{"compound": "bare wurtzite ZnO(10-10)", "system": "surface Zn atom (bonded to 3 O, and to Cl of the adsorbate; 0.1 Å above the adsorbate-free surface's top heavy atom; one of 3 alike) beside reacted MoO2Cl2 (split into ClMoO2 (on O and Zn) and Cl (on Zn)), coverage 0.75 per nm²", "method": "r²SCAN ΔSCF on r²SCAN+rVV10 geometries", "remark": "its lab check passed, but had no case like this; other products may be lower", "Zn 2p3/2 BE shift from the substrate signal [eV]": 0.60, "initial-state term of ΔE_B(Zn 2p3/2) relative to the substrate line [eV]": 0.46, "final-state contribution to the Zn 2p3/2 core-level shift relative to the substrate peak [eV]": 0.14}
{"compound": "bare a-Al2O3 surface", "system": "Zn atom (in C2H5Zn; bonded to C, and to 2 O of the surface) of reacted ZnEt2 (split into C2H5Zn (on O) and C2H5 (on Al)), surface concentration Γ = 0.90 nm⁻²", "method": "r²SCAN ΔSCF on r²SCAN+rVV10 geometries", "remark": "not checked against measurements; one small patch, and a learned potential made the glass; other products may be lower", "core-level Zn 2p3/2 binding-energy shift relative to Zn bonded to 2 C in gaseous ZnEt2 [eV]": -0.60, "initial-state part of the Zn 2p3/2 shift (relative to Zn bonded to 2 C in gaseous ZnEt2) [eV]": 0.05, "final-state (screening) part of the Zn 2p3/2 shift (relative to Zn bonded to 2 C in gaseous ZnEt2) [eV]": -0.65}